DFT results

Calculations on the elementary step (CH3)2NNH2* → N(CH3)2* + NH2* over Ir(111) at a (Cp) precoverage of 1.9 per nm² (supercell area of 1.61 nm²) with harmonic transition-state theory on RPBE//rev-vdW-DF2 (remark: the layer has a lower arrangement that the search missed; may be too fast, as any rise to the separated fragments isn't counted) yield a log10 of the rate constant of the forward reaction in s⁻¹ at 200 °C of 8.3, a log10 of the rate constant of the forward reaction in s⁻¹ at 300 °C of 9.0 and a log10 of the rate constant of the forward reaction in s⁻¹ at 400 °C of 9.5.
With harmonic transition-state theory on r2SCAN+rVV10//rev-vdW-DF2, we obtain for the reaction HCHO* → HCO* + H* on Mo(110) precovered with 6.2 I per nm² (1.12 nm² cell) (remark: the same calculation in rev-vdW-DF2 missed its lab check on clean surfaces' barriers) a log10 of the rate constant of the forward reaction in s⁻¹ at 200 °C of 10.4, a log10 of the rate constant of the forward reaction in s⁻¹ at 300 °C of 10.9, a log10 of the rate constant of the forward reaction in s⁻¹ at 400 °C of 11.2 and a log₁₀(k_−1/s⁻¹), reverse step, per site with θ = 1 for each reacting adsorbate, T = 300 °C of 3.3.
Calculations on the reaction Al(CH3CH(CH2)CH3)2(Cp)* → Al(CH3CH(CH2)CH3)(Cp)* + CH3CH(CH2)CH3* on Al/Cu-terminated θ-CuAl2(101) with harmonic transition-state theory on RPBE//rev-vdW-DF2 (remark: the reactant is unbound in this method, so this means little) yield a log10 of the rate constant of the forward reaction in s⁻¹ at 200 °C of 6.3, a log10 of the rate constant of the forward reaction in s⁻¹ at 300 °C of 7.3 and a log10 of the rate constant of the forward reaction in s⁻¹ at 400 °C of 8.0.
With harmonic transition-state theory on r2SCAN+rVV10//rev-vdW-DF2, we obtain for the reaction SiHCl3* → SiCl3* + H* on Ni/Si-terminated NiSi(111) precovered with 1.9 dmap per nm² (1.54 nm² cell, dmap: 1-dimethylamino-2-propoxide) (remark: the same calculation in rev-vdW-DF2 missed its lab check on clean surfaces' barriers; the layer has a lower arrangement that the search missed; the barrier may be too low, as DFT didn't follow the whole path; may be too fast, as any rise to the separated fragments isn't counted) a log10 of the rate constant of the forward reaction in s⁻¹ at 200 °C of 9.1, a log10 of the rate constant of the forward reaction in s⁻¹ at 300 °C of 9.7, a log10 of the rate constant of the forward reaction in s⁻¹ at 400 °C of 10.2 and a log10 of the unblocked reaction probability per gas-surface encounter at 300 °C (no blocking by the layer) of -3.0.
Calculations on AlClF2* → AlClF* + F* on D0₂₃-ZrAl3(110), Al-terminated with harmonic transition-state theory on optB88-vdW//rev-vdW-DF2 (remark: the same calculation in rev-vdW-DF2 missed its lab check on barriers) yield a log10 of the rate constant of the forward reaction in s⁻¹ at 200 °C of 7.7, a log10 of the rate constant of the forward reaction in s⁻¹ at 300 °C of 8.7, a log10 of the rate constant of the forward reaction in s⁻¹ at 400 °C of 9.4, a log₁₀(k_−1/s⁻¹), reverse step, per site with θ = 1 for each reacting adsorbate, T = 300 °C of 10.8 and a log10 of the reaction probability per gas-surface collision at 300 °C of 0.0.
Calculations on Br loss from MoBr4* to give MoBr3* and Br* on the Si-terminated (110) facet of Mo3Si already carrying 8.9 Si adatoms per nm² (supercell area of 1.35 nm²) with harmonic transition-state theory on r2SCAN+rVV10//rev-vdW-DF2 (remark: the same calculation in rev-vdW-DF2 missed its lab check on clean surfaces' barriers; an adsorbed state may be short-lived; the saddle has no imaginary mode on a rigid slab; may be too fast, as any rise to the separated fragments isn't counted) yield a log10 of the rate constant of the forward reaction in s⁻¹ at 200 °C of 11.9, a log10 of the rate constant of the forward reaction in s⁻¹ at 300 °C of 12.0 and a log10 of the rate constant of the forward reaction in s⁻¹ at 400 °C of 12.0.
Calculations on the reaction Rh(CH2CHCH2)(CO)2* → Rh(CH2CHCH)(CO)2* + H* on Rh(111) precovered with 7.9 O per nm² (1.01 nm² cell) with harmonic transition-state theory on RPBE//rev-vdW-DF2 (remark: the layer rearranges into a higher form than its reference, and a lower one may exist; the barrier may be too high, as the path starts above the reactants' lowest state; the search may have missed a lower arrangement of the layer; may be too fast, as any rise to the separated fragments isn't counted) yield a log10 of the rate constant of the forward reaction in s⁻¹ at 200 °C of -4.4, a log10 of the rate constant of the forward reaction in s⁻¹ at 300 °C of -1.3 and a log10 of the rate constant of the forward reaction in s⁻¹ at 400 °C of 0.9.
With harmonic transition-state theory on rev-vdW-DF2, we obtain for the reaction Ti(N(CH3)2)3(Cp)* → Ti(cyclo[CCHCHCHCH])(N(CH3)2)3* + H* on N/Ti-terminated TiN(100) (remark: this method missed its lab check on barriers) a log10 of the rate constant of the forward reaction in s⁻¹ at 200 °C of 5.8, a log10 of the rate constant of the forward reaction in s⁻¹ at 300 °C of 7.2 and a log10 of the rate constant of the forward reaction in s⁻¹ at 400 °C of 8.2.
Calculations on scission of surface-bound CH2NH into surface-bound CH2 and NH on the Co/Si termination of CoSi2(110) with harmonic transition-state theory on optB88-vdW//rev-vdW-DF2 (remark: the same calculation in rev-vdW-DF2 missed its lab check on barriers) yield a log10 of the rate constant of the forward reaction in s⁻¹ at 200 °C of 3.2, a log10 of the rate constant of the forward reaction in s⁻¹ at 300 °C of 4.9, a log10 of the rate constant of the forward reaction in s⁻¹ at 400 °C of 6.1, a log₁₀(k_−1/s⁻¹), reverse step, per site with θ = 1 for each reacting adsorbate, T = 300 °C of -2.1 and a log10 of the reaction probability per gas-surface collision at 300 °C of 0.0.
Calculations on bond scission in SiH3N(CH3)2* to give N(CH3)2* and SiH3* on Si-terminated NbSi2(10-12) with a pre-existing Br adlayer of 6.5 atoms per nm² (supercell area of 1.53 nm²) with harmonic transition-state theory on optB88-vdW//rev-vdW-DF2 (remark: the same calculation in rev-vdW-DF2 missed its lab check on clean surfaces' barriers; the surface itself rearranges; may be too fast, as any rise to the separated fragments isn't counted) yield a log10 of the rate constant of the forward reaction in s⁻¹ at 200 °C of -11.9, a log10 of the rate constant of the forward reaction in s⁻¹ at 300 °C of -8.2, a log10 of the rate constant of the forward reaction in s⁻¹ at 400 °C of -5.7 and a log10 of the unblocked reaction probability per gas-surface encounter at 300 °C (no blocking by the layer) of -19.8.
Calculations on the reaction HCHO* → CH2* + O* on N-terminated ε-TaN(10-11) with harmonic transition-state theory on optB88-vdW//rev-vdW-DF2 (remark: the same calculation in rev-vdW-DF2 missed its lab check on barriers) yield a log10 of the rate constant of the forward reaction in s⁻¹ at 200 °C of 5.8, a log10 of the rate constant of the forward reaction in s⁻¹ at 300 °C of 7.1, a log10 of the rate constant of the forward reaction in s⁻¹ at 400 °C of 8.0, a log₁₀(k_−1/s⁻¹), reverse step, per site with θ = 1 for each reacting adsorbate, T = 300 °C of -6.7 and a log10 of the reaction probability per gas-surface collision at 300 °C of 0.0.
Calculations on the reaction Al(dmap)Cl2* → AlCl2* + dmap* on Al/Cu-terminated η2-CuAl(001) (axes b < c < a) (dmap: 1-dimethylamino-2-propoxide) with harmonic transition-state theory on optB88-vdW//rev-vdW-DF2 (remark: the same calculation in rev-vdW-DF2 missed its lab check on barriers; the surface itself rearranges; DFT didn't follow the whole path) yield a log10 of the rate constant of the forward reaction in s⁻¹ at 200 °C of 3.6, a log10 of the rate constant of the forward reaction in s⁻¹ at 300 °C of 5.3, a log10 of the rate constant of the forward reaction in s⁻¹ at 400 °C of 6.5, a log₁₀(k_−1/s⁻¹), reverse step, per site with θ = 1 for each reacting adsorbate, T = 300 °C of 7.5 and a log10 of the reaction probability per gas-surface collision at 300 °C of 0.0.
Calculations on the reaction SiH3N(CH3)2* → SiH2N(CH3)2* + H* on Si-terminated PtSi(011) (axes b < a < c) precovered with 3.8 N(CH3)2 per nm² (supercell area of 1.58 nm²) with harmonic transition-state theory on optB88-vdW//rev-vdW-DF2 (remark: the same calculation in rev-vdW-DF2 missed its lab check on clean surfaces' barriers; may be too fast, as any rise to the separated fragments isn't counted) yield a log10 of the rate constant of the forward reaction in s⁻¹ at 200 °C of 9.3, a log10 of the rate constant of the forward reaction in s⁻¹ at 300 °C of 9.9 and a log10 of the rate constant of the forward reaction in s⁻¹ at 400 °C of 10.3.
With harmonic transition-state theory on RPBE//rev-vdW-DF2, we obtain for the bond scission of adsorbed WCl3 that gives WCl2* and Cl* on tungsten (110) (remark: the saddle is mainly another motion than the bond's breaking) a log10 of the rate constant of the forward reaction in s⁻¹ at 200 °C of 6.9, a log10 of the rate constant of the forward reaction in s⁻¹ at 300 °C of 7.9, a log10 of the rate constant of the forward reaction in s⁻¹ at 400 °C of 8.6 and a log₁₀(k_−1/s⁻¹), reverse step, per site with θ = 1 for each reacting adsorbate, T = 300 °C of 2.1.
Calculations on breakdown of Ru(CH2CHCHCH2)(CO)3 already adsorbed on ruthenium (0001) into Ru(CH2CHCHCH2)(CO)2* and CO* with harmonic transition-state theory on rev-vdW-DF2 (remark: this method missed its lab check on barriers; a ligand is bound by another atom than usual) yield a log10 of the rate constant of the forward reaction in s⁻¹ at 200 °C of 6.7, a log10 of the rate constant of the forward reaction in s⁻¹ at 300 °C of 8.0 and a log10 of the rate constant of the forward reaction in s⁻¹ at 400 °C of 8.9.
Calculations on the surface reaction COOH_ads → CO2_ads + H_ads on Ti5Si3(0001), Si/Ti termination with harmonic transition-state theory on r2SCAN+rVV10//rev-vdW-DF2 (remark: the same calculation in rev-vdW-DF2 missed its lab check on barriers; run without spin, with rev-vdW-DF2's change with spin added; the program warned about an electronic state) yield a log10 of the rate constant of the forward reaction in s⁻¹ at 200 °C of 6.3, a log10 of the rate constant of the forward reaction in s⁻¹ at 300 °C of 7.5, a log10 of the rate constant of the forward reaction in s⁻¹ at 400 °C of 8.4 and a log₁₀(k_−1/s⁻¹), reverse step, per site with θ = 1 for each reacting adsorbate, T = 300 °C of -8.5.